crystal & space group & method & enthalpy of formation [eV atom⁻¹] \\
\hline
Na4Pt2S2TeSe & Cm & PBEsol & -0.77 \\